Simulation summary

At the hybrid DFT (HSE06) level, the (1 1 0) face of ruthenium chromium phosphide (RuCrP<sub>2</sub>) (Pmc2<sub>1</sub>) (8.1 Å film) (remark: doubtful: it includes the strain energy of another functional's geometry) shows a surface formation energy of 0.05 J/m^2.

At the HISS level, PtAu<sub>3</sub> intermetallic (C2/m) shows a density of states within about 0.4 eV of the Fermi energy of 0.185 states/eV per atom.

At the PBEsol+DMFT level, the (0 1 0) face of Fe<sub>4</sub>ZnGa intermetallic (C2/m) (6.0 Å film) shows a computed band gap of 0.00 eV.

According to MS-B86bl, Cr substituting for Ti in rock-salt TiC (Fm-3m) (6.25% Cr) has a density of states within about 0.4 eV of the Fermi energy of 0.278 states/eV per atom.

According to HISS, rock salt hafnium nitride (Fm-3m) has a computed band gap of 0.00 eV. Experimentally, it has a band gap of 0 eV (a metal, no gap).

At the PET-OMat-S (machine-learned potential) level, hafnium telluride (HfTe<sub>4</sub>) (P4/mcc) shows an elastic stiffness constant C<sub>44</sub> of 12.87 GPa, a Hill-averaged Poisson ratio of 0.182, a polycrystalline longitudinal sound velocity of 2.644 km/s, a transverse wave speed c<sub>T</sub> in a polycrystalline solid of 1.648 km/s and a Debye characteristic temperature from elastic data of 168.2 K.

At the hybrid DFT (HSE06) level, the (001) surface of MnO2 (Fd-3m) (6.0 Å film) (remark: not the ground state) shows a surface formation energy of 1.16 J/m^2.

According to DFT (r2SCAN), a neutral Si-on-Ga antisite (Si<sub>Ga</sub>) in platinum gallium silicide (PtGaSi) (P4/nmm) (24-atom cell) has a density of states within about 0.4 eV of the Fermi energy of 0.274 states/eV per atom.

At the r2SCAN+SOC level, the (100) surface of LaSnSe (P4/nmm) (8.4 Å film) shows a surface formation energy of 0.85 J/m^2.

According to DFT-PBEsol, the (10-10) face of SrIrRh<sub>2</sub>Ga<sub>4</sub> intermetallic (R-3m) (4.8 Å film) (remark: doubtful: the cells may differ in a second way, such as a distortion that only some of them made, so their differences needn't come from the stated change) has a surface formation energy of 1.52 J/m^2.

According to HSE06+D3, a sheet of PtS2 (R-3m) (1 layer) has a cleavage energy of 0.31 J/m^2.

According to DFT-PBEsol, a neutral O interstitial (O<sub>i</sub>) in TiAl<sub>7</sub> intermetallic (Fm-3m) (32-atom cell) has a density of states within about 0.4 eV of the Fermi energy of 0.549 states/eV per atom.

At the DFT (r2SCAN) level, titanium gallium nitride (Ti<sub>6</sub>GaN) (R-3) shows a density of states within about 0.2 eV of the Fermi energy of 0.834 states/eV per atom.

According to DFT (r2SCAN), the (1 1 0) face of niobium rhodium indium antimonide (Nb<sub>2</sub>Rh<sub>2</sub>InSb) (I-42d) (4.3 Å film) has a surface formation energy of 1.81 J/m^2.

At the MACE-MPA-0 (machine-learned potential) level, the (11-20) face of Ir<sub>3</sub>Co intermetallic (P-6m2) (6.7 Å film) shows a surface formation energy of 2.65 J/m^2.

At the r2SCAN+rVV10 level, the (1 1 0) face of RuRh<sub>2</sub>NiAl<sub>4</sub> intermetallic (P4mm) (10.5 Å film) shows a surface formation energy of 2.37 J/m^2.